DFT results

- Pt₃Ni₄Co (C2/m): r2SCAN magnetic moment 0.76 μB per atom
- Ni₂CoMn (P4/mmm): r2SCAN elastic constant (C11) 224 GPa, elastic constant (C12) 134 GPa, elastic constant (C13) 152 GPa, elastic constant (C33) 254 GPa, elastic constant (C44) 131 GPa, elastic constant (C66) 116 GPa
- Ga₄Ir₅Sr₂ (Fmmm): r2SCAN width of hyperbolic range 0.00 eV, mean interband ε2 from 800 to 2500 nm 43
- RuLuH₄ (Ama2): r2SCAN colour CIELAB (L*) 63, colour CIELAB (a*) 10, colour CIELAB (b*) 2, colour CIELAB (C*) 10